C2 Hf1 Ta1 (P4/mmm, No. 123) by LAK → formation energy from the elements -0.90 eV atom⁻¹
Nb1 O5 Ta1 (I4mm, No. 107) by PW91 (remark: doubtful: it includes the strain energy of another functional's geometry) → formation energy from the elements -2.70 eV atom⁻¹